Calculated properties

- C30H22Co2N4O10 (space group P-1): r²SCAN+rVV10 Bader volume averaged over N sites 12.5 Å^3, Bader volume averaged over H sites 5.4 Å^3, Bader volume averaged over Co sites 9.8 Å^3, Bader volume averaged over C sites 9.3 Å^3, Bader volume averaged over O sites 16.3 Å^3
- AgPbICl2 (space group P21/m): HSE06 computed band-gap energy 2.89 eV
- Cr2UTcO8 (space group Cmmm): r²SCAN+U unsigned on-site spin magnetic moment (Cr, w/ SOC) 2.41 μ_B, unsigned on-site spin magnetic moment (Tc, w/ SOC) 0.65 μ_B
- Li7Cu2N3 (space group R-3m): r2SCAN shear modulus 44.7 GPa, Young modulus 111 GPa, negative ratio of transverse to axial strain 0.24, calculated density 2.82 g/cm³, inverse volume compressibility 66.9 GPa, universal anisotropy factor A_U 1.7
- Ca2TiO(PO4)2 (space group Cc): r2SCAN average volume per atom 11.4 Å³/atom
- C7H7Cl2NO2S (space group P-1): r²SCAN+rVV10 V_zz(N) -10.5 ×10²¹ V/m², EFG asymmetry parameter η at the N site 0.33, magnitude of C_Q(N) 5.18 MHz, highest ν_NQR(N) 4.31 MHz, V_zz(S) 4.59 ×10²¹ V/m², EFG asymmetry parameter η at the S site 0.37
- Sr2CuFeO6 (space group P4/mmm): r²SCAN+U enthalpy of formation -1.87 eV per atom
- CaLaAuTe3 (space group C2/m): r²SCAN+rVV10 number of 5d electrons per lanthanum atom in filled states 1.9, number of 4f electrons per lanthanum atom in filled states 0.2, band center ε_4f − E_VBM of occupied La states -1.80 eV, number of 5d electrons per gold atom in filled states 9.8, band center ε_5d − E_VBM of occupied Au states -4.20 eV, number of 5s electrons per tellurium atom in filled states 1.8